DFT results

Task: estimate the r²SCAN result for monoclinic La$_{4}$CoTe (C2/c, monoclinic).
Answer: mass density 6.33 g/cm^3

Q: What does r²SCAN give for Ta3V2W4 (P-3m1)?
A: The stiffness matrix element C$_{11}$ is 304 GPa, the stiffness matrix element C$_{12}$ is 198 GPa, the stiffness matrix element C$_{13}$ is 207 GPa, the stiffness matrix element C$_{33}$ is 357 GPa, the stiffness matrix element C$_{44}$ is 70.0 GPa and the stiffness matrix element C$_{14}$ is 22.9 GPa.